With DFT-PBEsol, we obtain for intermetallic Ni3Sn2Bi2 (space group Cm, No. 8) a mean separation ⟨d⟩ between bismuth and its 5 closest neighbors of 2.732 Å.